According to a learned potential, Ti5MoAl2 (I4/mmm) has an energy difference E(lowest other structure found) − E(crystal) with both relaxed by an ML potential instead of DFT of -39 meV/atom.